DFT results

| Crystal | Space group | Case | Theory | Remark | Mean outward displacement of first-shell atoms from the defect site [Å] | Largest atomic shift in the host crystal [Å] |
|---|---|---|---|---|---|---|
| NbCo4Ni | #216 | neutral Nb-on-Co antisite defect (NbCo), supercell size: 24 atoms | r2SCAN | - | 0.060 | 0.115 |
| ordered YTlS0.5Se1.5 | #156 | neutral S vacancy (VS), supercell size: 32 atoms | r2SCAN | - | 0.063 | 0.183 |
| Sc2S3 | #148 | neutral Sc vacancy (VSc) (site 1 of 3), supercell size: 30 atoms | r2SCAN | - | 0.050 | 0.278 |
| CoPtNi2Al4 | #139 | neutral Pt-on-Ni antisite defect (PtNi), supercell size: 32 atoms | r2SCAN | - | 0.061 | 0.063 |
| SnSSe | #5 | neutral Sn-on-Se antisite defect (SnSe), supercell size: 36 atoms | PBEsol | - | -0.202 | 0.384 |
| CdZn6O7 | #44 | neutral O vacancy (VO) (site 2 of 4), supercell size: 28 atoms | HSE06 | - | -0.135 | 0.202 |
| GeSi6 | #166 | neutral Ge vacancy (VGe), supercell size: 42 atoms | r2SCAN | doubtful: a label or description may not fit the structure that was computed | -0.568 | 1.880 |
| Sr4TaTi3O12 | #229 | neutral O vacancy (VO) (next to 2 Ti), supercell size: 40 atoms | r2SCAN | - | 0.033 | 0.058 |
| La2Rh3AuGa4 | #115 | neutral Rh vacancy (VRh) (4-fold site), supercell size: 30 atoms | r2SCAN | - | -0.062 | 0.193 |
| Y2SiMoO8 | C2 | neutral Y vacancy (site 1 of 2), 24-atom cell | r2SCAN | - | 0.159 | 0.371 |
| LaF2I | R-3m | neutral F vacancy (6-fold site), 32-atom cell | r²SCAN+D3(BJ) | - | -0.086 | 0.169 |
| BeZn5S3Se3 | #8 | neutral S vacancy (VS) (site 2 of 3), supercell size: 36 atoms | HSE06 | - | -0.170 | 0.590 |